Calculated properties

| Crystal | Functional | Remark | Result |
|---|---|---|---|
| a-Ta21.2Ti6.3Ge2.4O70.2 | r2SCAN+rVV10 | a learned potential made the glass | density 6.658 g/cm³; Young's modulus 89.4 GPa; mean coordination of the cations 5.46; mean bond length 1.933 Å; formation energy -2.97 eV/atom |
| a-GeSbTe (atomic ratio Ge:Sb:Te = 34:30:36) | r2SCAN with HSE06's shift | a learned potential made the glass | refractive index at 1550 nm 5.262 |